DFT results

Compound  Case  Theory  Remark  Binding energy of O relative to a free O atom (positive if bound), charge state -1 before and after binding [eV]  Binding energy relative to an isolated O atom with the Fermi level at the conduction band minimum of Al0.25Ga0.75N (positive = bound) [eV]
dangling bond on a Ga atom bonded to three N, with O added, near the interface of Si3N4 on the polar orientations of Al0.25Ga0.75N  0.6 Å into Al0.25Ga0.75N from its metal-face (0001) plane, which forms interface 1 with Si3N4  HSE06 hybrid DFT  one site in one model; the defect moves or rebonds away from this site; the site was built around H, so may be tight; a lower structure may be missing; the passivant also bonds to other atoms; not checked against measurements  7.09  7.09